Calculated properties

Dy3GaO6 (Cmc21, No. 36) was studied in r²SCAN, where its highest phonon frequency equals 687 cm-1, its highest longitudinal phonon frequency at gamma equals 687 cm-1, its mean phonon frequency equals 328 cm-1, its Debye temperature of the mean phonon frequency equals 628 K, its widest phonon gap equals 25 cm-1 and its zero point energy equals 60.9 meV/atom.